Crystal & Symmetry & Case & Functional & Remark & Result \\
\hline
monoclinic Pb$_3$GeO$_5$ & P2$_1$ & interstitial hydrogen (H$_\text{i}$) & r2SCAN, against HSE06's band edges & - & donor ionization energy ΔE$_D$ from the conduction band edge 0.62 eV; E$_A$ − E$_V$ 2.69 eV; ionization energy of the deepest defect level, measured from the nearer band edge 0.62 eV; ΔE$_{form}$(H_i, q = +1, E$_F$ = E$_{VBM}$) for a H$_2$ gas reservoir -1.26 eV \\
tetragonal Sr$_{12}$Al$_{14}$O$_{33}$ & I-4 & interstitial beryllium (Be$_\text{i}$) & r2SCAN, against HSE06's band edges & - & donor ionization energy ΔE$_D$ from the conduction band edge 0.14 eV; ionization energy of the deepest defect level, measured from the nearer band edge 0.39 eV \\
BiTaO4 & Pnna & interstitial Ga & r2SCAN, against HSE06's band edges & - & donor ionization energy ΔE$_D$ from the conduction band edge 0.90 eV; E$_A$ − E$_V$ 3.55 eV; ionization energy of the deepest defect level, measured from the nearer band edge 1.25 eV \\
tetragonal Ag$_2$MgGeSe$_4$ & I-4 & selenium self-interstitial (Se$_\text{i}$) & r2SCAN+rVV10, against HSE06's band edges & - & donor ionization energy ΔE$_D$ from the conduction band edge 1.23 eV; ionization energy of the deepest defect level, measured from the nearer band edge 0.35 eV \\
HgBeTe2 & I-42d & Ge on Te's site & r2SCAN+rVV10, against HSE06's band edges & - & donor ionization energy ΔE$_D$ from the conduction band edge 1.83 eV; E$_A$ − E$_V$ 0.43 eV; ionization energy of the deepest defect level, measured from the nearer band edge 0.77 eV \\
AgPS & Pnma & interstitial C & r2SCAN, against HSE06's band edges & - & donor ionization energy ΔE$_D$ from the conduction band edge 0.83 eV; E$_A$ − E$_V$ 0.31 eV; ionization energy of the deepest defect level, measured from the nearer band edge 0.31 eV \\
3C-SiC & F-43m & interstitial silver (Ag$_\text{i}$) & a hydrogen-like model (on r2SCAN's band mass) & a hydrogen-like estimate & donor ionization energy ΔE$_D$ from the conduction band edge 0.04 eV \\
SrCaMgP2 & Cmc21 & interstitial Al & r2SCAN+rVV10, against HSE06's band edges & - & donor ionization energy ΔE$_D$ from the conduction band edge 0.48 eV; ionization energy of the deepest defect level, measured from the nearer band edge 0.53 eV \\